{"compound": "orthorhombic SnP₂N₄", "space_group": "Cmm2", "system": "Si_P center", "method": "r2SCAN+rVV10, against HSE06's band edges", "depth of the impurity acceptor level above the top of the valence band [eV]": 0.73, "deepest defect level measured from the nearest band edge [eV]": 0.73}
{"compound": "orthorhombic AlGaIn₂P₄", "space_group": "P222₁", "method": "r2SCAN+rVV10", "theoretical density [g/cc]": 4.12, "signed distance to the hull of all other phases (positive above) [meV atom⁻¹]": 6, "cohesive energy per atom [eV per atom]": 3.76}
{"compound": "tetragonal OsFeSc₄CsTe₂", "space_group": "P4/mmm", "method": "r2SCAN meta-GGA", "modulus of elasticity in shear [GPa]": 27, "Young's modulus [GPa]": 67}
{"compound": "orthorhombic Ga₂VO₈As", "space_group": "Amm2", "method": "r2SCAN meta-GGA", "magnetic moment [Bohr magnetons per atom]": 0.0}